Calculated properties

## Al4 Ni5 Sc1 (110) surface [P4/mmm], 6.1 Å film
SG4 results
work function Φ: 4.31 eV

## Al4 Ba1 O8 Sr1 [Imm2], neutral interstitial H, 28-atom cell, from the pure elements
SevenNet-0+D3(BJ) (machine-learned potential) results
formation enthalpy: 1.54 eV

## Ga2 S2 Te1 (010) surface [Cc], 6.9 Å film
GGA-PBEsol results
specific surface energy: 0.51 J/m²

## Pt3 S2 Se3 Te1 [P3m1], neutral Se vacancy defect (site 1 of 3), 36-atom cell, from the pure elements
r2SCAN+D3(BJ) results
formation enthalpy: 1.53 eV

## Al1 Hf2 (100) surface [I4/mcm], 16.9 Å film
r²SCAN results
average nearest-neighbor distance ⟨d_NN⟩: 2.762 Å
slab thickness between the outermost nuclei: 14.98 Å
shortest interatomic distance d_min: 2.621 Å

## Ga1 In2 N4 Sc1 [C2/m], Si-on-Ga substitution, 1 in 6
HSE06 results
computed widest DOS gap near the Fermi level E_F: 1.856 eV
computed electronic gap between occupied and empty levels: 0.000 eV

## Cd2 Mg1 Te3 (110) surface [Cmc2_1], 4.5 Å film
HSE06 results
computed bandgap: 3.28 eV

## Mg2 Te7 Zn5 [Imm2], neutral antisite Mg on the Te sublattice (site 4 of 4), 28-atom cell, from the pure elements
SCAN+rVV10 results
remark: doubtful: it includes the strain energy of another functional's geometry
formation enthalpy: 3.43 eV

## As3 Cd2 Cs1 Mg2 [Pmmm], Ag-on-Cd substitution, 1 in 8
HSE06 results
remark: doubtful: it includes the strain energy of another functional's geometry
ΔE_sub: 1.06 eV

## Hf1 Nb1 Ta1 [P3m1], neutral antisite Hf on the Nb sublattice, 27-atom cell
HSE06 results
average DOS within approximately ±0.4 eV of the Fermi level: 0.944 states/eV per atom

## ThRhSb [F-43m], (110) surface, 11.7 Å film
HSE06 results
computed min. direct gap: 0.575 eV

## As1 Bi1 Pd1 (001) surface [P2_13], 12.7 Å film
GGA-PBEsol results
average DOS within approximately ±0.2 eV of the Fermi level: 0.406 states/eV per atom

## Cr1 Ru2 (10-10) surface [P6_3/mmc], 14.2 Å film
GGA-PBEsol results
work function Φ: 4.32 eV

## Al2 Pu1 [Fd-3m], La-on-Pu substitution, 1 in 16
GAM results
ΔE_sub: -0.19 eV

## La2Cu3AuAs4 [C222]
r2SCAN+rVV10 results
average DOS within approximately ±0.4 eV of the Fermi level: 0.204 states/eV per atom

## Ga1 Ti3, slab model of the (111) surface, about 9 Å thick, with Al for the outermost Ga
GGA-PBEsol results
work function Φ: 4.53 eV

## Ba1 O5 Ru1 Sr2 [Imm2]
HSE06 results
computed bandgap: 0.00 eV

## Co4 Ni1 [Immm]
PBEsol+SOC results
magnetic moment per atom: 1.41 μB/atom

## Ge1 Hf1 Pt1 [P-62m]
PET-OMat-S (machine-learned potential) results
remark: doubtful: the cell is unstable against strain in DFT
isotropic shear modulus μ (Hill approximation): 35.37 GPa
E_VRH: 99.03 GPa
C11: 190.0 GPa
C12: 157.1 GPa
C13: 144.7 GPa
C33: 209.6 GPa

## Mg1 P1 Pd3 [P-1], neutral antisite Pd on the P sublattice, 30-atom cell, from the pure elements
PET-OMat-S (machine-learned potential) results
formation enthalpy: 1.63 eV

## Ga2BAs3 [I-4m2], (100) surface, 5.6 Å film
GGA-PBEsol results
specific surface energy: 0.80 J/m²

## As2 S1 Se2 [C2/m], Cl-on-Se substitution (3-fold site), 1 in 12
rVV10 results
ΔE_sub: -0.61 eV

## Cu3 Si1 Ti2 [P6_3/mmc]
PET-OMat-S (machine-learned potential) results
V/N: 13.5 Å³/atom

## Pd3S8 [R-3], Se substituting for S (4-fold site), 1 in 24
LDA results
remark: doubtful: it includes the strain energy of another functional's geometry
ΔE_sub: 0.66 eV